formula & symmetry & system & method & remark & result \\
\hline
Au4Ag3Cd2 & C2/m & - & SevenNet-l3i5 (machine-learned potential) & - & E_form -0.1 eV atom⁻¹ \\
Rb2ZrBr3Cl3 & Fmm2 & - & MS1 & - & E_form -2.0 eV atom⁻¹ \\
Al5As3Sb2 & Cm & Sn at the Sb position (site 1 of 2), on 1 of 6 sublattice sites & vdW-DF-C09 & doubtful: it includes the strain energy of another functional's geometry & substitutional energy 1.2 eV \\
(101)-oriented Zr4CoGa surface & P4/mcc & 8.3-Å-thick slab & PBEsol & - & electronic DOS in a window of about ±0.2 eV centered on the Fermi energy 1.262 states/eV per atom \\